compound; space group; system; theory; work function [eV]
Cr4AlGeC2; P-6m2; (11-20) surface, 7.1 Å film; PBEsol; 4.25